DFT results

Task: estimate the r²SCAN result for Cu₂ZnSiSe₂S₂ (C2).
Answer: mass density 4.72 g/cc, energy relative to the most stable decomposition products 8 meV atom⁻¹ and atomization energy per atom 3.69 eV/atom

Task: estimate the r²SCAN result for ScTi2O5 (Cmcm).
Answer: mass density 3.80 g/cc and atomization energy per atom 6.90 eV/atom

Q: What does r²SCAN give for Pr2Cu5Al5 (Pmmm)?
A: The mass density is 6.00 g/cc, the energy relative to the most stable decomposition products is 96 meV atom⁻¹ and the D(EF) is 0.48 per eV per atom.

Task: estimate the r²SCAN+U+rVV10 result for In2V2O7 (C2/m).
Answer: mass density 5.06 g/cc and energy relative to the most stable decomposition products 50 meV atom⁻¹

Task: estimate the r²SCAN+rVV10 result for MnFeAl (P6₃/mmc).
Answer: mass density 5.76 g/cc, energy relative to the most stable decomposition products 73 meV atom⁻¹, atomization energy per atom 4.20 eV/atom and D(EF) 0.29 per eV per atom

Q: What does r²SCAN give for BaSn₂ (P3̄m1)?
A: The mass density is 5.74 g/cc, the energy relative to the most stable decomposition products is -50 meV atom⁻¹ and the D(EF) is 0.04 per eV per atom.

Q: What does r²SCAN give for BeGeAs₂ (I4̄2d)?
A: The mass density is 4.85 g/cc, the energy relative to the most stable decomposition products is -65 meV atom⁻¹ and the atomization energy per atom is 3.59 eV/atom.

Q: What does optB86b-vdW give for 1T-molybdenum(IV) sulfide (P3̄m1)?
A: The mass density is 5.02 g/cc, the energy relative to the most stable decomposition products is 270 meV atom⁻¹ and the D(EF) is 0.42 per eV per atom.
Experiment gives MoS2 (molybdenite, P63/mmc) a density of 4.9982 g/cm³ (299 K, X-ray diffraction).

Task: estimate the r²SCAN+U result for ilmenite-type manganese metastannate.
Answer: mass density 6.08 g/cc and energy relative to the most stable decomposition products 1 meV atom⁻¹

Q: What does r²SCAN give for CaCu₆In₆ (Immm)?
A: The mass density is 8.09 g/cc, the energy relative to the most stable decomposition products is 15 meV atom⁻¹, the atomization energy per atom is 3.22 eV/atom and the D(EF) is 0.30 per eV per atom.

Q: What does r²SCAN give for Zr₆Cu₁₆Al₇ (Fm3̄m)?
A: The mass density is 6.97 g/cc, the energy relative to the most stable decomposition products is -35 meV atom⁻¹, the atomization energy per atom is 4.58 eV/atom and the D(EF) is 0.39 per eV per atom.

Q: What does r²SCAN give for LaZnPO (P4/nmm)?
A: The mass density is 5.75 g/cc, the energy relative to the most stable decomposition products is -111 meV atom⁻¹ and the atomization energy per atom is 5.00 eV/atom.

Q: What does r²SCAN give for BaVTeO₆ (P3̄1c)?
A: The mass density is 5.10 g/cc, the energy relative to the most stable decomposition products is 55 meV atom⁻¹ and the atomization energy per atom is 5.12 eV/atom.

Task: estimate the r²SCAN result for SrIrIn₂ (Cmcm).
Answer: mass density 8.72 g/cc, energy relative to the most stable decomposition products -25 meV atom⁻¹, atomization energy per atom 3.95 eV/atom and D(EF) 0.48 per eV per atom

Task: estimate the r²SCAN result for beta-iron monoboride.
Answer: mass density 6.81 g/cc, energy relative to the most stable decomposition products 19 meV atom⁻¹, atomization energy per atom 5.66 eV/atom and D(EF) 0.42 per eV per atom
Measurements on it find a density of 6.75 g/cm³.

Q: What does r²SCAN+rVV10 give for ordered Mg₀.₂₅Cd₀.₇₅Se (P4̄3m)?
A: The mass density is 5.06 g/cc, the energy relative to the most stable decomposition products is 8 meV atom⁻¹ and the atomization energy per atom is 2.98 eV/atom.